{"formula": "GeSn3C4", "sg": "R3m", "xc": "optB88-vdW", "computed E_gap [eV]": 0.00}
{"formula": "Mo2AlKO8", "sg": "P-3m1", "case": "(0001) in-plane biaxial strain of +2.4%, no out-of-plane cell relaxation", "xc": "GGA-PBE", "computed E_gap [eV]": 3.85}
{"formula": "Ni2CoPtSi8", "sg": "R3m", "case": "P = 6 GPa", "xc": "LAK", "computed E_gap [eV]": 0.00}
{"formula": "SnSiGe2", "sg": "P3m1", "case": "+2.4% [1-100] uniaxial strain", "xc": "HSE", "remark": "doubtful: the step to a band edge, which was taken from another method's bands, may not hold here", "computed E_gap [eV]": 0.18}
{"formula": "A-type La2O3", "experimental value": "band gap 6.0 eV", "xc": "HSE06@PBE", "computed E_gap [eV]": 5.74}
{"formula": "WS2", "sg": "P42/mnm", "experimental value": "WS2 (P63/mmc): band gap 1.3 eV (approximate)", "xc": "HSEsol", "computed E_gap [eV]": 0.00}
{"formula": "TiHfO4", "sg": "P4/nbm", "case": "starting from the P4/nbm structure", "experimental value": "TiHfO4 (orthorhombic, Pbcn): optical gap 3.42 eV (film, annealed, indirect allowed transition, XPS Hf:Ti 0.38:0.62, optical absorption)", "xc": "r²SCAN0", "computed E_gap [eV]": 5.84}
{"formula": "monoclinic CaC2-III", "xc": "r²SCAN+D4", "computed E_gap [eV]": 2.62}